Simulation summary

Within LAK, Rb3Al3Si20 (Pm-3n) is found to have a calculated bandgap energy of 1.16 eV.

In2GeTe (#122) was studied in r2SCAN+rVV10, where its shear modulus equals 21 GPa and its Young's modulus of elasticity equals 54 GPa.

Within r²SCAN, MnOsIrSn (F-43m) is found to have an incompressibility of 226 GPa.

Within HSE06, Al6TaV3O16 (#2) is found to have a volume of 10.7 Å³/atom.